First-principles data

Calculations on a surface Hf atom (bonded to 5 O and 2 F, and to F of the adsorbate; 1.5 Å below the adsorbate-free surface's top heavy atom) beside intact adsorbed MoF6 on fluorinated (001)-oriented m-HfO<sub>2</sub> slab with 7.6 bridge-bonded F atoms per nm² (coverage 0.95 × 10¹⁴ cm⁻²) with r²SCAN ΔSCF on r²SCAN+rVV10 geometries (remark: its lab check passed, but had no case like this; one of several forms of this termination; the surface is metastable, as it has a lower form; partly dissociated, with a bond stretched by over 18%; at best metastable, as a reacted form is lower; less sure for a transition metal in a compound) yield a XPS chemical shift of Hf 4f7/2 from the substrate component of 0.69 eV, a Hf 4f7/2 XPS shift due to initial-state effects, measured from the substrate's own peak of 0.50 eV and a Hf 4f7/2 core-level shift from the substrate line (final-state part only) of 0.19 eV.